First-principles data

VPd5S (vanadium palladium sulfide) (P4/mmm) / r²SCAN / maximum magnetic moment on an individual atom 1.86 μB / saturation magnetization 0.00 T / magnitude of the spin polarization at the Fermi level 0.00 % / ferromagnetic stabilization energy relative to the lowest competing magnetic order -18 meV per magnetic atom
La2CuTiO6 (lanthanum copper titanium oxide) (P2_1/m) / HSE / maximum magnetic moment on an individual atom 0.70 μB / saturation magnetization 0.00 T / ferromagnetic stabilization energy relative to the lowest competing magnetic order -100 meV per magnetic atom
CuHfMoS4 (Imma) / r²SCAN / maximum magnetic moment on an individual atom 1.74 μB / saturation magnetization 0.00 T / ferromagnetic stabilization energy relative to the lowest competing magnetic order -159 meV per magnetic atom
MnFeGe (P-3m1) / r²SCAN / maximum magnetic moment on an individual atom 3.74 μB / saturation magnetization 0.50 T / magnitude of the spin polarization at the Fermi level 23 % / ferromagnetic stabilization energy relative to the lowest competing magnetic order -26 meV per magnetic atom
Na2Co2WO6 (sodium cobalt tungsten oxide) (R3m) / r2SCAN+U / maximum magnetic moment on an individual atom 2.45 μB / saturation magnetization 0.00 T / ferromagnetic stabilization energy relative to the lowest competing magnetic order -65.5 meV per magnetic atom
Y2In3N5 (yttrium indium nitride) (P3m1) / r²SCAN / maximum magnetic moment on an individual atom 0.25 μB
La4AsO2 (R-3m) / r2SCAN+rVV10 / maximum magnetic moment on an individual atom 0.12 μB / saturation magnetization 0.00 T / magnitude of the spin polarization at the Fermi level 0.00 %
Cs2FeVS4 (cesium iron vanadium sulfide) (F222) / r2SCAN+rVV10 / maximum magnetic moment on an individual atom 3.18 μB / saturation magnetization 0.00 T / ferromagnetic stabilization energy relative to the lowest competing magnetic order -94 meV per magnetic atom
ZrCoRhIn (F-43m) / r²SCAN / maximum magnetic moment on an individual atom 1.57 μB / saturation magnetization 0.00 T / magnitude of the spin polarization at the Fermi level 0.00 % / ferromagnetic stabilization energy relative to the lowest competing magnetic order -61 meV per magnetic atom
Y4Co19Ir (Cmmm) / r²SCAN / maximum magnetic moment on an individual atom 1.90 μB / saturation magnetization 1.08 T / magnitude of the spin polarization at the Fermi level 63 % / ferromagnetic stabilization energy relative to the lowest competing magnetic order 51 meV per magnetic atom
Y2Mn2O5 (yttrium manganese oxide) (Cmcm) / r2SCAN+U / maximum magnetic moment on an individual atom 4.12 μB / saturation magnetization 0.00 T / ferromagnetic stabilization energy relative to the lowest competing magnetic order -25 meV per magnetic atom
Ti2WO6 (titanium tungsten oxide) (P2/m) / r2SCAN+U / maximum magnetic moment on an individual atom 0.87 μB / saturation magnetization 0.00 T / ferromagnetic stabilization energy relative to the lowest competing magnetic order -115 meV per magnetic atom
Nb3CrMn2Ge3 (niobium chromium manganese germanide) (Amm2) / LDA / maximum magnetic moment on an individual atom 1.25 μB / saturation magnetization 0.00 T / magnitude of the spin polarization at the Fermi level 0.00 %
MnRu2O6 (P-31m) / r2SCAN+U / maximum magnetic moment on an individual atom 3.83 μB / saturation magnetization 0.12 T / magnitude of the spin polarization at the Fermi level 100 %
LaV3SiBi (Amm2) / r²SCAN (remark: the magnetic order is undecided) / maximum magnetic moment on an individual atom 2.09 μB / saturation magnetization 0.05 T / magnitude of the spin polarization at the Fermi level 0.00 % / ferromagnetic stabilization energy relative to the lowest competing magnetic order 1 meV per magnetic atom
TaFe2As3 (tantalum iron arsenide) (Pmn2_1) / r2SCAN+rVV10 / maximum magnetic moment on an individual atom 2.37 μB / saturation magnetization 0.09 T / magnitude of the spin polarization at the Fermi level 12 % / ferromagnetic stabilization energy relative to the lowest competing magnetic order -119 meV per magnetic atom